First-principles data

bixbyite yttrium oxide, Co interstitial defect
functional: r2SCAN with HSE06 band edges
remark: a lower state may be missing; less sure for a partly filled d or f shell; a charge may not be stable; the carriers may be the host's own; the host's gap may be too narrow
trap level Et − Ev (-1/-2): 5.55 eV
trap depth Ec − Et (-1/-2): 0.10 eV

4H-silicon carbide, H interstitial defect paired with a B atom occupying a C lattice site, on the quasi-cubic site of C, net spin 1 μB at charge -1 and 0 μB at charge -2
functional: HISS
remark: one charge is never the lowest (negative U); the pair isn't bound at some charges; this method missed its lab check
trap level Et − Ev (-1/-2): 2.56 eV
trap depth Ec − Et (-1/-2): 1.12 eV

an extra Ti atom in amorphous LaAlO3, mean over cells' lowest sites
functional: r2SCAN+rVV10 on r2SCAN geometries
remark: not checked against measurements; a learned potential made the glass; charge or spin leaves the guest in some cells; inside a band
trap level Et − Ev (+1/0): 4.29 eV

aluminum arsenide (AlAs), vacant As site paired with a Te atom occupying an As lattice site, in its lowest form at each charge
functional: HSE06
remark: the pair may not be bound; not checked against measurements
trap level Et − Ev (+2/0): 0.92 eV
pressure coefficient of ε(+2/0) − EV: -53 meV/GPa
pressure coefficient of the depth of the (+2/0) charge transition level below the conduction band edge: 32 meV/GPa

germanium (Ge), vacancy paired with substitutional In, net spin 1 μB at charge -2 and 0 μB at charge -3
functional: DD-r2SCAN
remark: it has rearranged away from the named sites; depends on the cell's size
trap level Et − Ev (-2/-3): 0.57 eV
trap depth Ec − Et (-2/-3): 0.14 eV

β-Si3N4 (space group P63/m), interstitial O next to interstitial O, net spin 0 μB at charge 0 and 1 μB at charge -1, in a metastable form at charge -1
functional: r²SCAN
remark: this method missed its lab check
trap level Et − Ev (0/-1): 1.54 eV
trap depth Ec − Et (0/-1): 3.45 eV

Ga7AlAs8 (space group F-43m), Rh on Al's site, an ordered alloy
functional: HSE06
remark: spin-orbit coupling matters here, and is left out; less sure for a partly filled d or f shell; a charge may not be stable
trap level Et − Ev (-1/-2): 1.43 eV
trap depth Ec − Et (-1/-2): 0.05 eV

baddeleyite (zirconia), N atom occupying an O lattice site, on the O site with 3 Zr neighbours at a mean 2.09 Å, net spin 1 μB at charge +2 and 0 μB at charge +1, in a metastable form at charge +2
functional: HISS
remark: one charge is never the lowest (negative U); this method missed its lab check
trap level Et − Ev (+2/+1): 2.25 eV
trap depth Ec − Et (+2/+1): 3.89 eV

one Al adatom on the S-terminated face of free-standing Janus MoSSe monolayer (2H phase)
functional: HSE06
remark: depends on the cell's size; such values missed their lab check
trap level Et − Ev (+1/0): 1.60 eV
trap depth Ec − Et (+1/0): 0.51 eV
(+1/0) charge transition level relative to the vacuum level: -4.47 eV
trap level Et − Ev (0/-1): 2.30 eV
trap depth Ec − Et (0/-1): -0.19 eV
(0/-1) charge transition level relative to the vacuum level: -3.77 eV

c-boron nitride, Ta interstitial defect
functional: G0W0@r2SCAN + r2SCAN relaxation energies
remark: a lower state may be missing; spin-orbit coupling matters here, and is left out; less sure for a partly filled d or f shell; an unsure finite-size correction; the host's gap may be too narrow; the guest may have taken a host atom's site; not converged with the cell's size; not checked against measurements
trap level Et − Ev (+5/+3): 0.71 eV

corundum (alumina), Te atom occupying an O lattice site, net spin 1 μB at charge +3 and 0 μB at charge +2, in a metastable form at charge +3
functional: HISS
remark: one charge is never the lowest (negative U); this method missed its lab check
trap level Et − Ev (+3/+2): 2.63 eV
trap depth Ec − Et (+3/+2): 6.81 eV

ordered GeSe0.75S0.25 (space group P-1), Sb atom occupying a Ge lattice site, an ordered alloy, on the 2i site with 1 S + 2 Se neighbours at a mean 2.53 Å
functional: r2SCAN+rVV10 with HSE06 band edges
remark: this method missed its lab check
trap level Et − Ev (+1/-1): 1.10 eV
trap depth Ec − Et (+1/-1): 0.35 eV